Calculated properties

- Mn4Co3Pd (space group P4/mmm): LDA (remark: doubtful: it relaxed to a cell whose proportions differ from the given one's by over 8%) stiffness matrix element C13 184.0 GPa, stiffness matrix element C33 309.0 GPa, stiffness matrix element C44 127.9 GPa, largest on-site spin moment 2.939 Bohr magnetons, MAE (positive for easy axis) 0.017 meV/atom, magnetocrystalline anisotropy energy density (positive for an easy axis) 0.239 MJ/m³
- Rb2PbSe2O8 (space group R-3m): PBEsol stiffness matrix element C13 23.71 GPa, stiffness matrix element C33 69.64 GPa, stiffness matrix element C44 18.24 GPa, ν_H 0.308, polycrystalline longitudinal elastic wave velocity v_l 3.463 km s⁻¹, polycrystalline shear wave velocity 1.825 km s⁻¹
- NbRuGe (space group P-6m2): WC stiffness matrix element C13 101.0 GPa, stiffness matrix element C33 381.7 GPa, stiffness matrix element C44 66.76 GPa, ν_H 0.322, polycrystalline longitudinal elastic wave velocity v_l 5.977 km s⁻¹, polycrystalline shear wave velocity 3.060 km s⁻¹
- Na2MgGeS4 (space group I-42m): PBEsol stiffness matrix element C13 14.41 GPa, stiffness matrix element C33 112.2 GPa, stiffness matrix element C44 9.60 GPa, ν_H 0.311, polycrystalline longitudinal elastic wave velocity v_l 4.414 km s⁻¹, polycrystalline shear wave velocity 2.312 km s⁻¹